{"formula": "KTlS", "sg": "P21/m", "xc": "HSE06", "calculated energy gap [eV]": 2.21}
{"formula": "CdS", "sg": "P42/mnm", "case": "(110) surface, 12.5 Å film", "xc": "N12-SX", "calculated energy gap [eV]": 0.19, "experiment": "bulk CdS (P63mc): band gap 2.4 eV (bulk)"}
{"formula": "Na2CN2", "sg": "C2/m", "xc": "HSE06", "calculated energy gap [eV]": 4.23}
{"formula": "AuPdLaCa", "case": "thin (110)-oriented layer, about 10 Å thick", "xc": "HSE06", "calculated energy gap [eV]": 0.00}